tetragonal lanthanum hafnium rhodium arsenide (La2HfRh4As3) (#115) / DFT-r2SCAN / La 5d orbital occupancy per atom: 2.2 / mean energy of the filled lanthanum 5d states measured from the Fermi level: -2.72 eV / La 4f orbital occupancy per atom: 0.2 / mean energy of the filled lanthanum 4f states measured from the Fermi level: -2.02 eV / Hf 5d orbital occupancy per atom: 2.9 / mean energy of the filled hafnium 5d states measured from the Fermi level: -2.95 eV
monoclinic Ag2O5Te (#9) / DFT-r2SCAN / O 2p orbital occupancy per atom: 5.0 / barycentre of the filled part of the O 2p band referenced to the valence band edge Ev: -3.36 eV
YCoGe2 (Immm) / DFT-r2SCAN / Ge 4p orbital occupancy per atom: 2.8 / mean energy of the filled germanium 4p states measured from the Fermi level: -3.12 eV
monoclinic thallium iron palladium bromide (TlFe2PdBr8) (#8) / r2SCAN+U+rVV10 / Tl 6s orbital occupancy per atom: 2.0 / barycentre of the filled part of the Tl 6s band referenced to the valence band edge Ev: -3.95 eV / Tl 6p orbital occupancy per atom: 0.8 / Fe 3d orbital occupancy per atom: 6.1 / barycentre of the filled part of the Fe 3d band referenced to the valence band edge Ev: -4.94 eV / Pd 4d orbital occupancy per atom: 8.8
tetragonal lithium iron aluminum fluoride (LiFeAlF6) (#102) / r2SCAN+U / Fe 3d orbital occupancy per atom: 6.1 / barycentre of the filled part of the Fe 3d band referenced to the valence band edge Ev: -3.22 eV / Al 3p orbital occupancy per atom: 0.5 / barycentre of the filled part of the Al 3p band referenced to the valence band edge Ev: -6.70 eV / F 2p orbital occupancy per atom: 5.7 / barycentre of the filled part of the F 2p band referenced to the valence band edge Ev: -5.38 eV
C8H4Cl2CuN2S4 (C2/m) / r2SCAN+rVV10 / Cu 3d orbital occupancy per atom: 9.3 / mean energy of the filled copper 3d states measured from the Fermi level: -3.32 eV / C 2p orbital occupancy per atom: 2.4 / mean energy of the filled carbon 2p states measured from the Fermi level: -6.27 eV / N 2p orbital occupancy per atom: 3.1 / mean energy of the filled nitrogen 2p states measured from the Fermi level: -6.35 eV
monoclinic IrLa4SSe2 (#10) / r2SCAN+rVV10 / Se 4p orbital occupancy per atom: 4.5 / mean energy of the filled selenium 4p states measured from the Fermi level: -4.00 eV / S 3p orbital occupancy per atom: 4.5 / mean energy of the filled sulfur 3p states measured from the Fermi level: -4.40 eV
tetragonal Y-In-Ga compound Y5InGa2 (#140) / DFT-r2SCAN / Ga 4s orbital occupancy per atom: 1.1 / mean energy of the filled gallium 4s states measured from the Fermi level: -6.31 eV / Ga 4p orbital occupancy per atom: 2.6 / mean energy of the filled gallium 4p states measured from the Fermi level: -1.69 eV
Zr2ON2 (P1) / DFT-r2SCAN / Zr 4d orbital occupancy per atom: 1.9 / barycentre of the filled part of the Zr 4d band referenced to the valence band edge Ev: -3.14 eV / O 2p orbital occupancy per atom: 5.0 / barycentre of the filled part of the O 2p band referenced to the valence band edge Ev: -3.81 eV / N 2p orbital occupancy per atom: 4.2 / barycentre of the filled part of the N 2p band referenced to the valence band edge Ev: -2.08 eV
Sc3P2Te (P-3m1) / DFT-r2SCAN / Te 5p orbital occupancy per atom: 4.7 / mean energy of the filled tellurium 5p states measured from the Fermi level: -3.83 eV
tetragonal lanthanum oxyselenide (#139) / DFT-r2SCAN / Se 4p orbital occupancy per atom: 4.8 / barycentre of the filled part of the Se 4p band referenced to the valence band edge Ev: -1.06 eV
monoclinic thallium thorium fluoride (Tl3ThF7) (#8) / DFT-r2SCAN / Th 5f orbital occupancy per atom: 0.6 / barycentre of the filled part of the Th 5f band referenced to the valence band edge Ev: -2.50 eV / F 2p orbital occupancy per atom: 5.5 / barycentre of the filled part of the F 2p band referenced to the valence band edge Ev: -2.51 eV